Computed values

compound & system & theory & remark & result \\
\hline
reaction SiCH3* → CH3* + Si* on Mo/Si-terminated tetragonal MoSi2(110) & - & RPBE//rev-vdW-DF2 & not checked against measurements & reaction energy (each species adsorbed separately) 0.72 eV \\
2-atom Ir cluster on the bare InP(110) surface & lowest form found, including any reaction with the surface & r²SCAN+rVV10 & this method missed its lab check; an atom lies within the surface; it reacts with the surface, and a lower structure may well be missing & binding energy per atom against isolated adatoms (positive if bound) 0.41 eV \\
amorphous ZrF₄ model & reaction Zr(OCH3)3* + F* + Si(CH3)3(OCH3)(g) → Zr(OCH3)4* + SiF(CH3)3(g) at a top Zr atom (originally bonded to 6 F), 1.39 nm² cell & r²SCAN+rVV10 & not checked against measurements; a state may be metastable; one site of one small amorphous model & reaction energy of the ligand's uptake 0.15 eV \\
solid In(C9H19N)(C3HF6O)3 (C9H19N has SMILES CC1(C)CCCC(C)(C)N1, C3HF6O has SMILES [O-]C(C(F)(F)F)C(F)(F)F) & molecular crystal, space group P21/c, 4 formula units per primitive cell & rev-vdW-DF2 & this method missed its lab check on differences between like compounds; melting and decomposition are ignored; this method overstates metal-organics' vapor pressures, on average over tenfold; a very soft mode may overstate the entropy and pressure; this functional's sublimation energies depend on the pseudopotentials & log10 of the vapor pressure in Pa (75 °C) -0.8 \\